DFT results

r2SCAN run on Ni2Pt [Pnma] finished: minimum nickel–platinum bond distance d_min = 2.53 Å, shortest Ni–Ni distance = 2.55 Å
r²SCAN+rVV10 run on CsCaCuBr4 [P21/m] finished: minimum copper–bromine bond distance d_min = 2.40 Å, minimum calcium–bromine bond distance d_min = 2.83 Å, minimum cesium–bromine bond distance d_min = 3.39 Å
r2SCAN run on HfTi2Ni2Pd2As4 [Pm] finished: minimum nickel–arsenic bond distance d_min = 2.31 Å, minimum palladium–arsenic bond distance d_min = 2.44 Å, minimum titanium–arsenic bond distance d_min = 2.54 Å, minimum hafnium–arsenic bond distance d_min = 2.69 Å
r2SCAN run on Pt2Al [Pnma] finished: minimum platinum–aluminum bond distance d_min = 2.54 Å